Calculated properties

Task: estimate the r2SCAN result for hydrogen interstitial defect in a-In-Ga-O, In/Ga = 3/1 (charge -1, with H bonded to Ga at 1.68 Å, In at 1.74 Å, and 2.27 Å from the nearest O) (remark: a learned potential made the glass; this method's wavenumbers just missed their lab check).
Answer: highest-frequency H vibrational mode (harmonic) 2102 cm⁻¹ and net Bader charge of H -0.44 e

Task: estimate the r2SCAN result for one hydrogen atom at an oxygen vacancy site in a-InGaZnO4 (cooling rate of 270 K/ps) (charge -1, with H bonded to Ga at 1.68 Å, Zn at 1.97 Å, and 2.50 Å from the nearest O) (remark: a learned potential made the glass; this method's wavenumbers just missed their lab check).
Answer: highest-frequency H vibrational mode (harmonic) 1435 cm⁻¹ and net Bader charge of H -0.48 e

Q: What does r2SCAN give for an O vacancy holding one H in amorphous In-Ga-Zn oxide (In:Ga:Zn = 10:1:1) (charge +1, with H bonded to Ga at 1.63 Å, Zn at 1.88 Å, and 2.70 Å from the nearest O) (remark: a learned potential made the glass; this method's wavenumbers just missed their lab check)?
A: The highest-frequency H vibrational mode (harmonic) is 1672 cm⁻¹ and the net Bader charge of H is -0.45 e.

Task: estimate the r2SCAN result for interstitial H in amorphous In-Ga-Sn-Zn oxide (In:Ga:Sn:Zn = 2:1:1:2) (charge -1, with H bonded to In at 1.87 Å, In at 2.16 Å, and 2.36 Å from the nearest O) (remark: a learned potential made the glass; this method's wavenumbers just missed their lab check).
Answer: highest-frequency H vibrational mode (harmonic) 1385 cm⁻¹ and net Bader charge of H -0.46 e

Task: estimate the r2SCAN result for interstitial H in amorphous In-Ga-Zn oxide (In:Ga:Zn = 2:1:1) (charge -1, with H bonded to Zn at 1.65 Å, In at 1.97 Å, and 2.56 Å from the nearest O) (remark: a learned potential made the glass; this method's wavenumbers just missed their lab check).
Answer: highest-frequency H vibrational mode (harmonic) 1488 cm⁻¹ and net Bader charge of H -0.44 e

Task: estimate the r2SCAN result for an H at an O vacancy site in amorphous In Zn oxide with In and Zn in the atomic ratio 1:3 (charge +1, with H bonded to Zn at 1.65 Å, Zn at 1.78 Å, and 2.70 Å from the nearest O) (remark: a learned potential made the glass; this method's wavenumbers just missed their lab check).
Answer: highest-frequency H vibrational mode (harmonic) 1335 cm⁻¹ and net Bader charge of H -0.43 e

Q: What does r2SCAN give for hydrogen interstitial defect in a-Ga-Zn-O, Ga/Zn = 1/1 (charge -1, with H bonded to Zn at 1.58 Å, and 2.48 Å from the nearest O) (remark: a learned potential made the glass; this method's wavenumbers just missed their lab check)?
A: The highest-frequency H vibrational mode (harmonic) is 1709 cm⁻¹ and the net Bader charge of H is -0.45 e.

Q: What does r2SCAN give for an O vacancy holding one H in amorphous In-Zn oxide (In:Zn = 1:5) (charge -1, with H bonded to Zn at 1.57 Å, Zn at 1.70 Å, and 2.44 Å from the nearest O) (remark: a learned potential made the glass; this method's wavenumbers just missed their lab check)?
A: The highest-frequency H vibrational mode (harmonic) is 1780 cm⁻¹ and the net Bader charge of H is -0.41 e.

Task: estimate the r2SCAN result for hydrogen interstitial defect in a-Ga-Zn-O, Ga/Zn = 2/1 (charge -1, with H bonded to Ga at 1.54 Å, Zn at 2.16 Å, and 2.37 Å from the nearest O) (remark: a learned potential made the glass; this method's wavenumbers just missed their lab check).
Answer: highest-frequency H vibrational mode (harmonic) 1943 cm⁻¹ and net Bader charge of H -0.38 e

Task: estimate the r2SCAN result for interstitial hydrogen in amorphous indium gallium zinc oxide (In:Ga:Zn = 5:1:3) (charge -1, with H bonded to Zn at 1.68 Å, In at 1.94 Å, and 2.27 Å from the nearest O) (remark: a learned potential made the glass; this method's wavenumbers just missed their lab check).
Answer: highest-frequency H vibrational mode (harmonic) 1323 cm⁻¹ and net Bader charge of H -0.42 e

Q: What does r2SCAN give for an H at an O vacancy site in amorphous In Zn oxide with In and Zn in the atomic ratio 1:1 (charge +1, with H bonded to Zn at 1.65 Å, In at 1.97 Å, and 2.69 Å from the nearest O) (remark: a learned potential made the glass; this method's wavenumbers just missed their lab check)?
A: The highest-frequency H vibrational mode (harmonic) is 1495 cm⁻¹ and the net Bader charge of H is -0.46 e.

Q: What does r2SCAN give for V_OH defect (one H inside an O vacancy) in a-In-Ga-Zn-O with In:Ga:Zn = 2:1:2 (charge -1, with H bonded to Ga at 1.68 Å, Zn at 1.88 Å, In at 2.42 Å, and 2.77 Å from the nearest O) (remark: a learned potential made the glass; this method's wavenumbers just missed their lab check)?
A: The highest-frequency H vibrational mode (harmonic) is 1356 cm⁻¹ and the net Bader charge of H is -0.47 e.

Q: What does r2SCAN give for an O vacancy holding one H in amorphous Ga2O3 (charge +1, with H bonded to Ga at 1.65 Å, Ga at 2.10 Å, and 2.48 Å from the nearest O) (remark: a learned potential made the glass; this method's wavenumbers just missed their lab check)?
A: The highest-frequency H vibrational mode (harmonic) is 1506 cm⁻¹ and the net Bader charge of H is -0.48 e.

Task: estimate the r2SCAN result for V_OH defect (one H inside an O vacancy) in a-In-Ga-Zn-O with In:Ga:Zn = 3:2:1 (charge -1, with H bonded to Ga at 1.57 Å, In at 2.15 Å, and 2.62 Å from the nearest O) (remark: a learned potential made the glass; this method's wavenumbers just missed their lab check).
Answer: highest-frequency H vibrational mode (harmonic) 1864 cm⁻¹ and net Bader charge of H -0.42 e

Task: estimate the r2SCAN result for hydrogen interstitial defect in a-In-Ga-O, In/Ga = 1/2 (charge -1, with H bonded to Ga at 1.54 Å, and 2.56 Å from the nearest O) (remark: a learned potential made the glass; this method's wavenumbers just missed their lab check).
Answer: highest-frequency H vibrational mode (harmonic) 2017 cm⁻¹ and net Bader charge of H -0.38 e

Task: estimate the r2SCAN result for V_OH defect (one H inside an O vacancy) in a-In-Ga-Zn-O with In:Ga:Zn = 1:3:6 (charge +1, with H bonded to Ga at 1.70 Å, Zn at 1.78 Å, and 2.63 Å from the nearest O) (remark: a learned potential made the glass; this method's wavenumbers just missed their lab check).
Answer: highest-frequency H vibrational mode (harmonic) 1457 cm⁻¹ and net Bader charge of H -0.47 e